* As dangling bond (backed by two Ga and one Al) with S in place of the As near the interface of Al2O3 on As-terminated GaAs(001), in GaAs, 1.0 Å from the lower As-terminated GaAs(001)/Al2O3 interface (no. 2): HISS (remark: one site in one model; a metastable level in HSE06; the carrier is trapped on other atoms nearby; the same calculation in HSE06 missed its lab check) transition level above valence band of GaAs (+1/0) 0.33 eV
* interstitial H near the interface of HfO2 on Ga-terminated GaAs(001), 2.5 Å into the GaAs from interface 2, the lower cation-terminated (001) face of GaAs against HfO2, bonded to 1 As at charge +1, bonded to 1 Ga at charge -1: HISS (remark: one site in one model; the same calculation in HSE06 missed its lab check) transition level above valence band of GaAs (+1/-1) 0.95 eV
* interstitial H near the interface of pseudomorphic In0.5Ga0.5P on GaAs(001), 4.2 Å into the GaAs from interface 1, bonded to 1 As + 1 Ga at charge +1, bonded to 1 Ga at charge -1: r²SCAN (remark: one site in one model; the same calculation in HSE06 missed its lab check) transition level above valence band of GaAs (+1/-1) 0.60 eV
* an As vacancy near the interface of pseudomorphic Al0.25Ga0.75As on GaAs(001), 5.0 Å into the Al0.25Ga0.75As from interface 1, at a site bonded to 1 Al + 3 Ga: HSE06 (remark: one site in one model; the defect moves or rebonds away from this site; includes a wider rearrangement of the stack; not converged with the cell's size; this method missed its lab check) transition level above valence band of GaAs (-1/-3) 1.07 eV, transition level below conduction band of GaAs (-1/-3) 0.17 eV, transition level above valence band of Al0.25Ga0.75As (-1/-3) 1.21 eV, transition level below conduction band of Al0.25Ga0.75As (-1/-3) 0.36 eV